[transition-state theory on HSE06-D3(BJ)//r2SCAN+rVV10] β-Si3N4(0001) with 6.0 NH2 and 6.0 NH per nm², reaction N-H* + InCp → N-In* + CpH (first ligand exchange), 1.50 nm² cell (remark: r2SCAN+rVV10 missed its lab check on barriers; the products lie above the transition state): log_10 k(300 °C) for barrier crossing by the adsorbed reactant (k in s⁻¹) = 2.7, log_10 k(400 °C) for barrier crossing by the adsorbed reactant (k in s⁻¹) = 4.1
[transition-state theory on HSE06-D3(BJ)//r2SCAN+rVV10 with a ωB97M-V cluster correction] hydroxylated α-cristobalite SiO2(101) with 4.9 single silanols per nm², reaction O-VCl3* + H2O + H2O → O-VCl2(OH)* + HCl + H2O (co-reactant's ligand exchange; following O-H* + VCl4 → O-VCl3* + HCl; the grafted V is bonded to one O and one OH of the surface), 1.63 nm² surface cell (remark: r2SCAN+rVV10 missed its lab check on barriers; the products lie above the transition state): base-10 logarithm of the rate constant (s⁻¹) at 100 °C, with the adsorbed state as the initial state = 0.4, base-10 logarithm of the rate constant (s⁻¹) at 200 °C, with the adsorbed state as the initial state = 2.8, base-10 logarithm of the rate constant (s⁻¹) at 300 °C, with the adsorbed state as the initial state = 4.5, base-10 logarithm of the rate constant (s⁻¹) at 400 °C, with the adsorbed state as the initial state = 5.6